DFT results

We ran r2SCAN+SOC on tetragonal HfNb4N5 (100) [I4/m, no. 87] (film thickness 10.5 Å) and found that its surface energy per unit area is 1.91 J/m^2.
We ran DFT-PBEsol on Pd substituting for Ni in FeNiZn2 [P4/mmm] (1 in 8) and found that its average DOS within approximately ±0.4 eV of the Fermi level is 0.583 states/eV per atom, its spin polarization P close to the Fermi level is -39.67 %, its total spin magnetic moment of the cell is 17.82 μB and its maximum local spin moment is 2.381 μB.
We ran r2SCAN+rVV10 on monoclinic Nb2Sn2Te3S3Se2 [Cm, no. 8] and found that its ΔH_f is -0.58 eV/atom.
When tetragonal BaAl2Sn2 (100) [I4/mmm, no. 139] (film thickness 4.7 Å) is calculated with DFT (r2SCAN), the E_vac − E_F is 3.81 eV.
We ran DFT-PBEsol on PtNi6 [R-3] and found that its atomic volume is 11.1 Å^3/atom.
We ran rVV10 on a neutral S vacancy (site 1 of 4) in Ti2TaMoS8 [Imm2] (24-atom cell) and found that its average DOS within approximately ±0.4 eV of the Fermi level is 0.513 states/eV per atom.
We ran PET-MAD-S 1.6+D3(BJ) (machine-learned potential) on tetragonal Al2BP2As [I-4m2, no. 119] (remark: without LO-TO splitting) and found that its ω_max(Γ) is 653 1/cm.
When neutral Cm replacing Pt in cubic CmPt2 [Fd-3m, no. 227] (cell size: 24 atoms, μ_Cm at the Cm-rich limit) is calculated with DFT (r2SCAN), the defect formation enthalpy ΔH_f is 0.45 eV.